Simulation summary

We ran PBE on CsAuTe [Pmma, no. 51] and found that its E_f is -0.73 eV/atom.

We ran r2SCAN on Li3Ba2Mn3As5 [I-4m2, no. 119] and found that its mass density is 4.84 g cm⁻³, its cohesive energy is 3.41 eV/atom and its electronic density of states at the Fermi level N(E_F) is 0.225 per eV per atom.